a free-standing (210) film of 3 cation layers cut from antipolar orthorhombic (Pbca) ZrO2, indexed on a 10.1 × 5.3 × 5.1 Å cell, bare
functional: one-shot HSE06 on r²SCAN+rVV10 orbitals and geometries
remark: not checked against measurements; it may have no barrier to the lower form; only metastable; the k-mesh can miss a band edge
ionization energy of the surface with the higher vacuum level: 6.44 eV
ionization energy of the surface with the lower vacuum level: 6.19 eV
electron affinity (E_vac − EC), higher-E_vac face: 1.78 eV
electron affinity (E_vac − EC), lower-E_vac surface: 1.52 eV
calculated band gap Eg (counting any surface states): 4.67 eV

a free-standing (110) film of 6 cation layers cut from non-polar orthorhombic (Pbcn) HfO2, indexed on a 4.9 × 5.7 × 5.2 Å cell, bare
functional: one-shot HSE06 on r²SCAN+rVV10 orbitals and geometries
remark: not checked against measurements; the k-mesh can miss a band edge
IP (average of both sides): 7.53 eV
mean electron affinity of the two faces: 1.50 eV
calculated band gap Eg (counting any surface states): 6.03 eV

free-standing Hf0.5Zr0.5O2 slab (parent phase: polar orthorhombic Pca21, orientation: (101), cation layers: 4), polarization along c, alternating Hf and Zr planes, 1×2 supercell, 1 O²⁻ moved from the negative to the positive surface per 74 Å² cell
functional: one-shot HSE06 on r²SCAN+rVV10 orbitals and geometries
remark: this method missed its lab check; it may have no barrier to the lower form; only metastable; the k-mesh can miss a band edge
E_vac − E_VBM(bulk) at the positive polar surface: 7.47 eV
E_vac − E_VBM(bulk) at the negative polar surface: 7.30 eV